We ran HSE06 ΔSCF on r2SCAN geometries on an O atom (neighbours Ga at 1.86 Å (which has 5 O), Ga at 1.93 Å (4 O), In at 2.07 Å (6 O); 3.8 Å from the defect) at an O vacancy holding two H (charge 0; as two H on metals; the missing O was bonded to 3 Ga; nearest metals Ga at 2.0 Å, Ga at 2.0 Å, Ga at 2.5 Å, Ga at 3.2 Å and Ga at 3.6 Å) in amorphous indium gallium oxide with an atomic In:Ga ratio of 1:5 (remark: not checked against measurements; a learned potential made the glass) and found that its O 1s chemical shift in binding energy, referenced to the average of all O sites in the defect-free film is -0.45 eV.